Simulation summary

formula; case; method; remark; result
amorphous SiO₂ surface with an OH density of 4.1 nm⁻²; "reaction O-H* + HfI4 → O-HfI3* + HI at a full inhibitor layer of trimethoxy(propyl)silane (bound by Si(nPr)(OMe)3 + H* → SiC5H13O2* + CH4O; 2.8 per nm²), less one molecule per cell,, surface cell area 1.45 nm², p = 10 Pa"; transition-state theory on r²SCAN+rVV10; "not checked against measurements; one patch of a glass that a learned potential made; the slab has a lower form; with estimated vibrations"; "log10 of the net rate per site in s⁻¹ at 150 °C, ignoring competing reactions 4.0; log10 of the net rate per site in s⁻¹ at 250 °C, ignoring competing reactions 3.9; log10 of the net rate per site in s⁻¹ at 350 °C, ignoring competing reactions 3.9"
bare W(110); reaction WOCl4 → WOCl* + Cl* + Cl* + Cl* (in which further bonds part too), 1.13 nm² cell, gas at 10 Pa; transition-state theory on r²SCAN+rVV10; "this method missed its lab check on sticking probabilities; an upper limit; no saddle was found; other bonds change too; the adsorbed molecule has a nearly broken bond"; "log10 of the net rate per site in s⁻¹ at 150 °C, ignoring competing reactions 4.1; log10 of the net rate per site in s⁻¹ at 250 °C, ignoring competing reactions 4.1; log10 of the net rate per site in s⁻¹ at 350 °C, ignoring competing reactions 4.1; log10 of the net rate per site in s⁻¹ at 450 °C, ignoring competing reactions 4.0"
Ru(0001) (clean surface); "reaction Hf(OtBu)4 → Hf(OtBu)3* + OtBu* (Hf(OtBu)4 = tetrakis(tert-butoxo)hafnium) at a full inhibitor layer of pyridine (bound by pyridine → pyridine*; 2.5 per nm²), surface cell area 1.57 nm², p = 10 Pa"; transition-state theory on rev-vdW-DF2//r²SCAN+rVV10; "not checked against measurements; the inhibitors move aside, over an unknown barrier; the product can fall back, so it assumes a further step that takes 1 s; with estimated vibrations"; "log10 of the net rate per site in s⁻¹ at 150 °C, ignoring competing reactions -23.4; log10 of the net rate per site in s⁻¹ at 250 °C, ignoring competing reactions -22.3; log10 of the net rate per site in s⁻¹ at 350 °C, ignoring competing reactions -21.6"
amorphous Si₃N₄ with surface densities of 4.3 NH₂ and 4.3 NH per nm²; "reaction [C2H3O2]* + WCl5 → Cl* + [C2H3O2]WCl4 at a full inhibitor layer of acetic acid (bound by AcOH + NH2* → C2H3O2* + NH3; 4.3 per nm²), less one molecule per cell,, surface cell area 1.16 nm², p = 10 Pa"; transition-state theory on r²SCAN+rVV10; "not checked against measurements; its edge-sharing tetrahedra may be unusually reactive; one patch of a glass that a learned potential made; the slab has a lower form; with estimated vibrations"; "log10 of the net rate per site in s⁻¹ at 250 °C, ignoring competing reactions -9.3; log10 of the net rate per site in s⁻¹ at 400 °C, ignoring competing reactions -7.5; log10 of the net rate per site in s⁻¹ at 550 °C, ignoring competing reactions -6.3"